First-principles data

Si2CGe (space group P-4m2), at 7.5 GPa / GFN1-xTB (tight binding) / average volume per atom: 15 Å³/atom